Computed values

DFT (r2SCAN) gives Mg2GaGe2P5 in C2221 a formation enthalpy of -0.41 eV/atom.
DFT (r2SCAN) gives Sc2HfN3 in P63/mmc a formation enthalpy of -2.09 eV/atom.
r²SCAN+rVV10 predicts that rhombohedral MgS$_3$Zr in R-3 has a formation enthalpy of -1.72 eV/atom.
r²SCAN+rVV10 gives monoclinic Cd$_6$InLi$_3$Se$_8$Te$_4$Tl$_2$ in P2 a formation enthalpy of -0.69 eV/atom.